Task: estimate the transition-state theory on r2SCAN+rVV10 (no better than guessing on published processes) result for the initial uptake of tricarbonyl(trimethylenemethane)ruthenium with no inhibitor on bare Ru(0001) versus α-cristobalite SiO2(101) with 4.9 single silanols per nm² (partial pressure of the precursor: 10 Pa) (remark: this method missed its lab check on sticking probabilities; first steps on ideal surfaces, not a film's selectivity; this approach missed its lab check on selectivity; uptake on Ru(0001) may be too high; uptake on hydroxylated cristobalite may be too low).
Answer: log10 uptake-rate ratio, Ru(0001) vs. silanol-terminated cristobalite, at 150 °C 11.9

Task: estimate the transition-state theory on rev-vdW-DF2//r2SCAN+rVV10 result for the reaction C2H5S* → C2H4 + S* + H* at a full inhibitor layer of ethanethiol (bound by EtSH → C2H5S* + ½ H2; 5.0 per nm²) on clean (100)-oriented TiN surface (simulation cell cross-section 1.78 nm²) (remark: r2SCAN+rVV10 missed its lab check on layers' densities and losses; the loss may only thin the layer; with estimated vibrations).
Answer: log10(r_net / s⁻¹) per site at 150 °C, competing reactions neglected -13.2, log10(r_net / s⁻¹) per site at 250 °C, competing reactions neglected -8.1, log10(r_net / s⁻¹) per site at 350 °C, competing reactions neglected -4.7 and log10(r_net / s⁻¹) per site at 450 °C, competing reactions neglected -2.2

Task: estimate the r2SCAN+rVV10 result for the reaction O-H* + Mo(C6H6)2 → O-Mo(C6H6)(C6H6·H)* on amorphous MoO3 slab with a surface OH density of 4.1 per nm², modeling the native oxide on molybdenum (simulation cell cross-section 1.46 nm²) (remark: a structure isn't fully relaxed; an unconfirmed saddle; one patch of a glass that a learned potential made).
Answer: lower bound on ν_imag of the transition state 1036 cm-1

Task: estimate the optB88-vdW//r2SCAN+rVV10 result for the reaction Si-H* + Hf(NEtMe)4 → Si-Hf(NEtMe)3* + HNEtMe (Hf(NEtMe)4 = tetrakis(ethylmethylamido)hafnium) on 4H-SiC(0001) with 1 ML of H (one atop each surface Si) (simulation cell cross-section 1.56 nm²) (remark: r2SCAN+rVV10 missed its lab check on barriers; a lower path may exist; on the hexagonally stacked one of this polytype's two terraces; the saddle may be that of another motion).
Answer: barrier height measured from the adsorbed state 1.65 eV and transition-state level, with the zero of energy at the separated reactants 0.76 eV

Task: estimate the r2SCAN+rVV10 result for the reaction RuO4 → RuO3* + O* on Cl(0.5 ML, fourfold hollow)/Cu(100) in a c(2×2) structure (simulation cell cross-section 1.01 nm²) (remark: other bonds change too; the saddle may be that of another motion).
Answer: dTS(Ru–O) of the bond cleaved in the reaction 3.40 Å and lower bound on ν_imag of the transition state 55 cm-1

Q: What does transition-state theory on r2SCAN+rVV10 give for the reaction PhPO3H2 → C6H6O3P* + H* (by O-H scission, opening one of the surface's Si-O bonds; PhPO3H2 = phenylphosphonic acid) on methylated amorphous SiO2 with 2.8 Si-CH3/nm² and 1.4 OH/nm² (model of SiOCH) (lateral cell area 1.45 nm², under 10 Pa of gas) (remark: this method missed its lab check on sticking probabilities; a lower path may exist; one patch of a glass that a learned potential made; the product can fall back, so it assumes a further step that takes 1 s; the slab may have a lower form; with estimated vibrations)?
A: The log10(r_net / s⁻¹) per site at 150 °C, competing reactions neglected is -10.3, the log10(r_net / s⁻¹) per site at 250 °C, competing reactions neglected is -10.5, the log10(r_net / s⁻¹) per site at 350 °C, competing reactions neglected is -11.4 and the log10(r_net / s⁻¹) per site at 450 °C, competing reactions neglected is -12.0.

Q: What does rev-vdW-DF2//r2SCAN+rVV10 give for the reaction N-H* + MoO2Cl2 → N-MoOCl2(OH)* on θ-TaN(0001) slab with a complete layer of NH sitting where the next N atoms would be (simulation cell cross-section 0.89 nm²) (remark: r2SCAN+rVV10 missed its lab check on barriers; its electronic state is in doubt)?
A: The transition-state level, with the zero of energy at the separated reactants is 0.38 eV.

Q: What does transition-state theory on r2SCAN+rVV10 give for the reaction [C4H9S]* + HfCp(OMe)3 → OMe* + [C4H9S]Hf(C5H5)(OMe)2 (HfCp(OMe)3 = (cyclopentadienyl)trimethoxohafnium) at a full inhibitor layer of butanethiol (bound by BuSH + OH* → C4H9S* + H2O; 3.3 per nm²) on amorphous HfO2 surface with an OH density of 6.7 nm⁻² (lateral cell area 1.19 nm², under 10 Pa of gas) (remark: not checked against measurements; from a constrained structure, not a true saddle; in the adsorbed product the ligand only bridges to the surface; one patch of a glass that a learned potential made; with estimated vibrations)?
A: The log10 kr (reverse reaction, kr in s⁻¹) at 250 °C is 11.8.

Q: What does r2SCAN+rVV10 give for the reaction O-H* + Ru(EtCp)2 → O-Ru(EtCp)* + EtCpH (Ru(EtCp)2 = bis(ethylcyclopentadienyl)ruthenium) on disordered RuO2 layer on Ru(0001), with 3.8 OH per nm² (a model of ruthenium's native oxide) (1.57 nm² cell) (remark: one patch of a glass that a learned potential made)?
A: The dTS(H–C) of the bond formed in the reaction is 1.37 Å, the dTS(Ru–O) of the bond formed in the reaction is 2.11 Å, the dTS(O–H) of the bond cleaved in the reaction is 1.25 Å and the lower bound on ν_imag of the transition state is 1345 cm-1.

Q: What does optB88-vdW//r2SCAN+rVV10 give for the reaction Ru(EtCp)2 → C14H17Ru* + H* (by C-H scission; Ru(EtCp)2 = bis(ethylcyclopentadienyl)ruthenium) on bare Ta(110) slab (simulation cell cross-section 1.23 nm²) (remark: r2SCAN+rVV10 missed its lab check on barriers; the adsorbed molecule has a nearly broken bond)?
A: The barrier height measured from the adsorbed state is 1.06 eV.

Q: What does rev-vdW-DF2//r2SCAN+rVV10 give for the reaction MoCl5 → MoCl4* + Cl* at a full inhibitor layer of ethanol (bound by EtOH + OH* → C2H5O* + H2O; 4.5 per nm²) on hydroxylated ZrO2(-111) in the monoclinic phase, with 4.5 bridging OH/nm² (simulation cell cross-section 1.33 nm²) (remark: not checked against measurements; in the adsorbed product the ligand only bridges to the surface)?
A: The ΔE, separated reactants → adsorbed products is -0.75 eV.

Q: What does transition-state theory on rev-vdW-DF2//r2SCAN+rVV10 give for the reaction Mo(CO)6 → Mo(CO)6* (between the inhibitors) at a full inhibitor layer of 2,2,6,6-tetramethyl-3,5-heptanedione (enol) (bound by Hthd → C11H19O2* + ½ H2; 1.3 per nm²) on bare Mo(110) slab (lateral cell area 1.54 nm², under 10 Pa of gas) (remark: not checked against measurements; from a constrained structure, not a true saddle; the top may be a constrained point on the way into the layer; with estimated vibrations)?
A: The log10(r_net / s⁻¹) per site at 150 °C, competing reactions neglected is -0.2, the log10(r_net / s⁻¹) per site at 250 °C, competing reactions neglected is -0.7 and the log10(r_net / s⁻¹) per site at 350 °C, competing reactions neglected is -1.1.

Task: estimate the optB88-vdW//r2SCAN+rVV10 result for the reaction O-H* + Ru(dmbd)(CO)3 → O-Ru(CO)3(dmbd·H)* (Ru(dmbd)(CO)3 = tricarbonyl(2,3-dimethylbutadiene)ruthenium) on amorphous InGaZnO4 with 6.9 OH per nm² (1.16 nm² cell) (remark: not checked against measurements; one patch of a glass that a learned potential made; the slab has a lower form).
Answer: ΔE, separated reactants → adsorbed products 0.06 eV

Task: estimate the r2SCAN+rVV10 result for H2 adsorbed on a full inhibitor layer of C6H6 (bound by C6H6 → C6H5* + ½ H2; 2.7 per nm²) on bare W(110) slab (simulation cell cross-section 1.48 nm²).
Answer: Δμz of the cell on adsorption, with z along the outward normal and positive meaning positive end outward 0.00 e Å, adsorption-induced work function change 0.00 eV, ZPVE contribution to the adsorption energy 0.06 eV and harmonic-limit adsorption entropy at 250 °C, 1 bar -77 J/(mol K)

Task: estimate the optB88-vdW//r2SCAN+rVV10 result for tetrakis(dimethylamido)hafnium adsorbed on a full inhibitor layer of aniline (bound by aniline → C6H6N* + ½ H2; 4.0 per nm²) on Ru(0001) surface covered by a quarter monolayer of oxygen on hcp sites in a (2×2) pattern (simulation cell cross-section 1.76 nm²) (remark: not checked against measurements).
Answer: molecular adsorption energy (negative if bound) -0.88 eV

Q: What does HSE06-D3(BJ)//r2SCAN+rVV10 give for the reaction Ru(cymene)(chd·H)* + H2 → Ru(chd·H)(H2)* + cymene on β-Si3N4(0001) with 6.0 OH and 6.0 NH per nm², carrying the product of O-H* + Ru(cymene)(chd) → O-Ru(cymene)(chd·H)* (simulation cell cross-section 1.50 nm²) (remark: not checked against measurements; a lower path may exist; from a constrained structure, not a true saddle; the slab has a lower form)?
A: The barrier height measured from the adsorbed state is 1.38 eV and the transition-state level, with the zero of energy at the separated reactants is 1.27 eV.

Task: estimate the transition-state theory on r2SCAN+rVV10 result for Mo(CO)6 adsorbed on OH/H2O-terminated GaN(0001), with OH on 3/4 and H2O on 1/4 of the topmost Ga atoms (lateral cell area 1.05 nm², under 10 Pa of gas) (remark: not checked against measurements; the polar slab has an unscreened field; the slab has a lower form).
Answer: log10(θ) at adsorption-desorption equilibrium for the intact molecule, 250 °C, reactions ignored -9.3

Q: What does transition-state theory on optB88-vdW//r2SCAN+rVV10 give for the reaction Si-H* + MoCl5 → Si-Cl* + MoHCl4 on H-covered Si0.5Ge0.5(100)-(2×1) in which both atoms of every dimer carry one H each (lateral cell area 1.22 nm², under 10 Pa of gas) (remark: r2SCAN+rVV10 missed its lab check on sticking probabilities; one random arrangement of the alloy; the saddle may be that of another motion; with estimated vibrations)?
A: The log10(r_net / s⁻¹) per site at 150 °C, competing reactions neglected is 2.8, the log10(r_net / s⁻¹) per site at 250 °C, competing reactions neglected is 2.2, the log10(r_net / s⁻¹) per site at 350 °C, competing reactions neglected is 1.8 and the log10(r_net / s⁻¹) per site at 450 °C, competing reactions neglected is 1.5.

Q: What does RPBE//r2SCAN+rVV10 give for trimethoxy(propyl)silane adsorbed on bare Co(0001) slab (simulation cell cross-section 1.47 nm²) (remark: not checked against measurements)?
A: The molecular adsorption energy (negative if bound) is 0.66 eV.

Task: estimate the transition-state theory on r2SCAN+rVV10 result for the reaction O-H* + MoO2Cl2 → O-MoO2Cl* + HCl at a full inhibitor layer of butylphosphonic acid (bound by BuPO3H2 → PC4H10O3* + H*; 2.8 per nm²), less one molecule per cell, on (0001) surface of wurtzite CoO bearing 5.7 bridging OH groups per square nanometre, representing cobalt native oxide (lateral cell area 1.40 nm², under 10 Pa of gas) (remark: not checked against measurements; with estimated vibrations).
Answer: log10(r_net / s⁻¹) per site at 250 °C, competing reactions neglected 4.2, log10(r_net / s⁻¹) per site at 400 °C, competing reactions neglected 4.2 and log10(r_net / s⁻¹) per site at 550 °C, competing reactions neglected 4.1

Q: What does transition-state theory on HSE06-D3(BJ)//r2SCAN+rVV10 give for the reaction O-[C6H11]* + Ru(EtCp)2 → O-Ru(EtCp)* + [C6H11]EtCp (Ru(EtCp)2 = bis(ethylcyclopentadienyl)ruthenium) at a full inhibitor layer of 3-hexyne (bound by hexyne + H* → C6H11*; 2.8 per nm²), less one molecule per cell, on OH-covered Cu2O(100) (5.6 bridging OH per nm²), a model for native Cu oxide (lateral cell area 1.43 nm², under 10 Pa of gas) (remark: not checked against measurements; from a constrained structure, not a true saddle; with estimated vibrations)?
A: The log10 of the forward rate constant from the adsorbed state (s⁻¹) at 250 °C is -30.7.

Q: What does RPBE//r2SCAN+rVV10 give for the reaction Ru(tmm)(CO)3 → C7H5O3Ru* + H* (by C-H scission; Ru(tmm)(CO)3 = tricarbonyl(trimethylenemethane)ruthenium) on clean (110)-oriented NiAl surface (simulation cell cross-section 0.92 nm²) (remark: r2SCAN+rVV10 missed its lab check on barriers; a higher saddle may lie on the way; the adsorbed molecule has a nearly broken bond)?
A: The barrier height measured from the adsorbed state is 0.86 eV.

Task: estimate the transition-state theory on optB88-vdW//r2SCAN+rVV10 (no better than guessing on published processes) result for the initial uptake of (1-ethyl-1,4-cyclohexadiene)(ethylbenzene)ruthenium with no inhibitor on pristine Ru(0001) compared to a-InGaZnO4 with a surface OH density of 6.9 per nm² (partial pressure of the precursor: 10 Pa) (remark: r2SCAN+rVV10 missed its lab check on sticking probabilities; first steps on ideal surfaces, not a film's selectivity; one patch of a glass that a learned potential made; the limits are for a further step that takes 1 s or no time; the slab has a lower form; this approach missed its lab check on selectivity; uptake on InGaZnO4 may be too low; uptake on Ru(0001) may be too high).
Answer: log10 uptake-rate ratio, Ru(0001) over InGaZnO4, at 150 °C (lower bound) 0.0, log10 uptake-rate ratio, Ru(0001) over InGaZnO4, at 250 °C (lower bound) 3.9, log10 uptake-rate ratio, Ru(0001) over InGaZnO4, at 350 °C (lower bound) 4.3, upper limit of log10 of the uptake rate on Ru(0001) over that on InGaZnO4 at 150 °C 7.4, upper limit of log10 of the uptake rate on Ru(0001) over that on InGaZnO4 at 250 °C 7.5 and upper limit of log10 of the uptake rate on Ru(0001) over that on InGaZnO4 at 350 °C 7.1

Task: estimate the r2SCAN+rVV10 result for the reaction MoCl5 → MoCl4* + Cl* at a full inhibitor layer of trimethoxy(propyl)silane (bound by Si(nPr)(OMe)3 + H* → SiC5H13O2* + CH4O; 2.0 per nm²), less one molecule per cell, on model native oxide of W: a-WO3, 4.1 OH nm⁻² (simulation cell cross-section 1.46 nm²) (remark: not checked against measurements; in the adsorbed product the ligand only bridges to the surface; one patch of a glass that a learned potential made).
Answer: ΔE, separated reactants → adsorbed products -0.83 eV

Task: estimate the transition-state theory on ωB97M-V//r2SCAN+rVV10 result for the reaction O-[C3H9Si]* + InMe3 → O-InMe2* + [C3H9Si]Me (InMe3 = trimethylindium) at a full inhibitor layer of (dimethylamino)trimethylsilane (bound by SiMe3(NMe2) + H* → SiC3H9* + C2H7N; 2.7 per nm²) on amorphous Al2O3 surface with an OH density of 7.2 nm⁻² (lateral cell area 1.11 nm², under 10 Pa of gas) (remark: not checked against measurements; one patch of a glass that a learned potential made; the slab has a lower form; with estimated vibrations).
Answer: log10 of the forward rate constant from the adsorbed state (s⁻¹) at 250 °C -4.7

Task: estimate the transition-state theory on rev-vdW-DF2//r2SCAN+rVV10 result for the reaction [C4H9S]* + Ru(tmm)(CO)3 → [C4H9S]Ru(tmm)(CO)2* + CO (Ru(tmm)(CO)3 = tricarbonyl(trimethylenemethane)ruthenium) at a full inhibitor layer of butanethiol (bound by BuSH → C4H9S* + H*; 4.4 per nm²), less one molecule per cell, on adsorbate-free (010) face of NiSi (Miller indices referred to the Pnma cell with b shortest) (lateral cell area 1.13 nm², under 10 Pa of gas) (remark: not checked against measurements; a spectator ligand has slipped on or left its metal; from a constrained structure, not a true saddle; the products lie above the transition state; the reference layer relaxed to a lower form; the slab has a lower form; with estimated vibrations).
Answer: log10 of the forward rate constant from the adsorbed state (s⁻¹) at 250 °C -12.6

Q: What does optB88-vdW//r2SCAN+rVV10 give for the reaction O-[C3H9Si]* + HfCl4 → O-HfCl3* + [C3H9Si]Cl at a full inhibitor layer of (dimethylamino)trimethylsilane (bound by SiMe3(NMe2) + H* → SiC3H9* + C2H7N; 2.8 per nm²) on wurtzite ZnO(0001) surface hydroxylated with 5.6 OH/nm² at bridging sites (simulation cell cross-section 1.44 nm²) (remark: not checked against measurements; the polar slab has an unscreened field)?
A: The ΔEr for non-interacting reactants going to non-interacting products is -1.37 eV.

Task: estimate the optB88-vdW//r2SCAN+rVV10 result for the reaction Ge-H* + Ru(EtCp)2 → Ge-Ru(EtCp)* + EtCpH (Ru(EtCp)2 = bis(ethylcyclopentadienyl)ruthenium) on H/Ge(100)-(2×1) at one H per dimer atom (simulation cell cross-section 1.28 nm²) (remark: r2SCAN+rVV10 missed its lab check on barriers; a lower path may exist).
Answer: barrier height measured from the adsorbed state 1.39 eV and transition-state level, with the zero of energy at the separated reactants 0.53 eV

Task: estimate the transition-state theory on r2SCAN+rVV10 result for tricarbonyl(2,3-dimethylbutadiene)ruthenium adsorbed on hydroxylated rutile SnO2(110), with 4.7 terminal OH and 4.7 bridging OH per nm² (lateral cell area 1.29 nm², under 10 Pa of gas) (remark: not checked against measurements; sensitive to the slab's thickness).
Answer: log10(θ) at adsorption-desorption equilibrium for the intact molecule, 250 °C, reactions ignored -8.2